Simulation summary

When Si3Ge (space group P-4m2) in which Bi replaces 6.25% of the Ge atoms (7.5×10²⁰ cm⁻³) (non-SOC calculation, ordered alloy host at its undoped r2SCAN lattice constants, periodic neutral impurity array) is calculated with r²SCAN (remark: not checked against measurements), the energy of the conduction valley at 0.33 of the way from Γ to Z relative to the band edge (undoped host) is 0.189 eV and the change on doping in the energy of the conduction valley at 0.33 of the way from Γ to Z relative to the band edge is 0.111 eV.
We ran ωB97X-D3(BJ) on gaseous SiMeBr3⁺ (doublet, cation of: tribromo(methyl)silane) and found that its d(Si–C) is 1.824 Å, its smallest silicon–bromine internuclear separation (central atom to ligand) is 2.134 Å, its maximum Si–Br distance (central atom to ligand) is 2.258 Å, its θ_min(Br–Si–Br) is 79 degrees, its θ_max(Br–Si–Br) is 112 degrees and its smallest Br–Si–C bond angle is 114 degrees.
We ran rev-vdW-DF2 on the elementary step CH2C(CH2)NH* + * → CH2C(CH2)N* + H* on CoSi2(111) with Si termination (remark: not checked against measurements) and found that its ΔE of reaction with adsorbates at infinite separation is 0.06 eV.
We ran PBEsol on rescaled r²SCAN geometries on interstitial O in Mo3Si (space group Pm-3n) (under 1 bar of O2, if no compound forms) (remark: not checked against measurements) and found that its log₁₀ solubility of O (O/host atomic ratio) at 100 °C is -12.2, its log₁₀ solubility of O (O/host atomic ratio) at 400 °C is -8.7 and its log₁₀ solubility of O (O/host atomic ratio) at 800 °C is -7.0.
We ran ωB97M-V//ωB97X-D3(BJ) on gaseous W(NH2) (name: amidotungsten) (remark: a ground state's spin is unsure) and found that its tungsten 6s content of the orbital vacated by vertical electron removal is 83 %, its tungsten 5d content of the orbital vacated by vertical electron removal is 12 % and its √⟨r²⟩ of the orbital emptied upon vertical ionization is 1.9 Å.
When an O atom (bonded to 2 Si at 1.62 to 1.65 Å with an angle of 153°; 3.1 Å from the defect's centre; 0.9 Å into the amorphous SiO2 from the interface) at an N dangling bond (backed by two Si) with S in place of the N (charge 0; 2.1 Å into the amorphous SiO2 from the interface) in a stack of nitrided SiO2 film on the Si(001) substrate is calculated with PBEsol ΔSCF on HSE06 geometries (remark: atoms' shifts narrowly missed their lab check; one small model of the interface), the E_B − ⟨E_B⟩ for O 1s (average taken inside the amorphous SiO2 without the defect) is -0.70 eV, the O 1s binding energy shift due to initial-state effects, relative to the line averaged over the interior of the amorphous SiO2 before the defect is introduced is 0.25 eV and the final-state contribution to the O 1s core-level shift relative to the mean line inside defect-free amorphous SiO2 is -0.95 eV.
We ran RPBE on r²SCAN geometries on vacancy-mediated migration of Co in cubic TaC (tantalum carbide) (space group Fm-3m, #225) (substitutional on the Ta site, paired with a Ta vacancy, chemical potentials limited by the elemental phases or spontaneous vacancy formation, competing compounds neglected) (remark: the same calculation in r2SCAN missed its lab check; diffusion in real samples may be far faster) and found that its Q with thermal equilibrium vacancies (Ta-rich limit) is 6.44 eV and its Q with thermal equilibrium vacancies (C-rich limit) is 6.02 eV.
We ran ωB97M-V//ωB97X-D3(BJ) on the gas-phase dissociation Cu(acac)(C2H4) → Cu(C2H4) + acac (acac: acetylacetonato) (remark: not checked against measurements) and found that its BDE(0 K) is 4.68 eV.